Formula, Space group, Case, Theory, WF [eV]
Ni5Ir, C2/m, (3 1 0) surface plane, r2SCAN, 5.03
MnCoSi2, P21, "(2 0 -1) surface plane, spin-paired calculation", PBEsol, 4.74